First-principles data

crystal & space group & case & method & remark & m$_{h}$* (harmonic average over directions) [m₀] \\
\hline
NaAg$_{3}$C$_{4}$N$_{4}$S$_{4}$ & No. 1 & - & DFT (PBEsol) & doubtful & 2.006 \\
C$_{8}$H$_{4}$N$_{2}$S$_{2}$ & No. 14 & at p = 6 GPa & r2SCAN+rVV10 & - & 1.559 \\